First-principles data

With ωB97X-D3(BJ), we obtain for the gas-phase oxidative addition MoBr4 + H2O → MoH(OH)Br4 (remark: a species has a lower, rearranged form; the path may end in a higher isomer of the product) a O-H distance (broken bond, in the product) of 3.17 Å, a O-H Mayer bond order (broken bond, in the product) of 0.00, a Mo-O distance (new bond in the product) of 1.83 Å, a Mo-O Mayer bond order (new bond in the product) of 1.23, a Mo-H distance (new bond in the product) of 1.62 Å and a Mo-H Mayer bond order (new bond in the product) of 0.80.

Calculations on the transition state of the gas-phase oxidative addition Rh(EtCp)(CO) + H2O → RhH(EtCp)(OH)(CO) (singlet path) with ωB97X-D3(BJ) yield a O-H distance (breaking bond) of 1.46 Å, a O-H Mayer bond order (breaking bond) of 0.31, a Rh-O distance (forming bond) of 2.09 Å, a Rh-O Mayer bond order (forming bond) of 0.54, a Rh-H distance (forming bond) of 1.57 Å and a Rh-H Mayer bond order (forming bond) of 0.64.

Calculations on the gas-phase abstraction Ni(tmeda)Cl2 + O → Ni(CH3N(CH2)CH2CH2N(CH3)CH3)Cl2 + OH (tmeda: tetramethylethylenediamine) with ωB97X-D3(BJ) yield a O-H distance (new bond in the second product) of 0.98 Å, a O-H Mayer bond order (new bond in the second product) of 0.99 and a Hirshfeld charge on the O in the second product of -0.17 e.